First-principles data

compound, space group, method, remark, share of the projected density of states at the Fermi level (Ga s orbitals) [%], share of the projected density of states at the Fermi level (Ga p orbitals) [%]
ScPtGa, Pnma, r2SCAN meta-GGA, not checked against measurements, 2, 30